Formula  Case  Theory  Energy of substitution [eV]
wurtz-stannite Cu<sub>2</sub>MgSiSe<sub>4</sub>  lead at the silicon position (PbSi), on 1 of 4 sublattice sites  PBEsol  1.19